VASP (PBEsol, Makov-Payne) predicts that a gate stack of 2 nm HfO2 on 1.25 nm SiO2 with isolated Zr dopants in the HfO2 has an E_b of 0.000 eV, a log10 threshold voltage drift (mV) of -0.784, a log₁₀ of the gate dielectric leakage in A/cm² of -2.70 and a log10 of the burst (telegraph) noise in µV of 1.88.

r2SCAN meta-GGA predicts that an AlCu4Y(010) slab in Cmmm has a surface energy σ of 1.5 J/m^2.

r2SCAN meta-GGA gives KVO4H2 in P2_1 a self-trapping energy of the electron polaron of 1.60 eV, an energy of the self-trapped electron level below the conduction band edge of 3.53 eV and a depth of the small electron polaron state localised on vanadium of 3.53 eV.

r²SCAN+rVV10 predicts that an Al2Ti3N2(0001) slab in R-3m has a work function Φ of 4.2 eV.

r2SCAN meta-GGA predicts that CrFeK4O8 in P2_1/m has an E_form of -1.9 eV/atom.

r²SCAN+rVV10 predicts that RbK3S4 in P-3m1 has a mass per unit volume of 2.26 g/cm^3, an E_compound − E_competing phases of 6 meV atom⁻¹ and a cohesive energy of 3.10 eV/atom.

band alignment (HSE06, as a correction to r²SCAN+rVV10) predicts that the (001) surface of CuAlS2 in P-4m2 (against: water) has a HSE06 driving force for photocatalytic H₂ evolution at pH 7 of 1.49 eV, a VBM offset below the O₂/H₂O redox level at pH 7 (HSE06) of 0.21 eV and a min(HER margin, OER margin) at pH = 7 (HSE06, most stable surface) of 0.21 eV.

r²SCAN+rVV10 predicts that a Ge3WN6(0001) slab in P-31m has an ionization potential of 6.7 eV.

DFT-LDA gives a Pd4SrLi(010) slab in Cmmm a surface energy σ of 1.1 J/m^2.

r2SCAN meta-GGA gives Ga3Fe6Mn3Ge2 in P-6m2 a net magnetic moment μ of 1.7 μ_B/atom.

r²SCAN+rVV10 predicts that BaCS3 in Pna2_1 has a net magnetic moment μ of 0.0 μ_B/atom.

r2SCAN meta-GGA gives GaNi3Sb in P-6m2 a rigidity modulus of 70 GPa and an E-modulus of 182 GPa.

r2SCAN meta-GGA gives Ti16N15 in P4/mmm an average volume per atom of 10 Å^3/atom.

r2SCAN meta-GGA predicts that the (111) surface of cubic SrF2 in Fm-3m has an ionization potential of 8.1 eV. When SrF2 (Fm-3m) is measured, the ionisation energy is 10.96 eV (printed as work function, counted from valence band top).

r2SCAN meta-GGA gives Bi2LuO4I in P4/mmm a calculated VBM–CBM gap of 1.8 eV.

r2SCAN meta-GGA predicts that B20 PtAl in P213 (no spin) has an average volume per atom of 15 Å^3/atom.